First-principles data

polar orthorhombic (Pca21) HfO2 with Gd on 12.5% of the cation sites, Si on 6.25% of the cation sites and compensating vacancies on 3.12% of the O sites, stress-free, one quasi-random Hf26Gd4Si2O62 cell, uniform polarization reversal through the tetragonal structure / r2SCAN+rVV10 (remark: not checked against measurements; the polar phase is strongly distorted; includes an atom's hop to another site; the tetragonal structure is distorted) / switching barrier 67.8 meV per formula unit / energy of the reversed state relative to the start, with the dopants left in place 18.8 meV per formula unit / spontaneous polarization (half the charge switched along c) 37.1 μC/cm²
Hf0.5Zr0.5O2 in the polar orthorhombic Pca2_1 structure with Se substituted on 3.12% of the anion sites, stress-free, one quasi-random Hf16Zr16O62Se2 cell, uniform polarization reversal through the tetragonal structure / r2SCAN+rVV10 (remark: not checked against measurements; the tetragonal structure is distorted) / switching barrier 97.5 meV per formula unit / energy of the reversed state relative to the start, with the dopants left in place 5.7 meV per formula unit / spontaneous polarization (half the charge switched along c) 62.0 μC/cm²